Simulation summary

At the DFT (PBEsol) level, Ni₂AgAl [Fm3̄m, cubic] shows a heat of formation of -0.21 eV atom⁻¹.